Simulation summary

Task: estimate the r²SCAN with independent particles and HSE06's gap result for the calcium gallium molybdenum oxide Ca3Ga4MoO12 [Ia-3] (gap: HSE06, wavelength: 589, thickness: 500).
Answer: polarization-dependent absorption edge shift 0.00 eV, optical absorption coefficient α at 589 nm 0.00 per μm, IPA optical dielectric constant 4.25 and V-number 13.8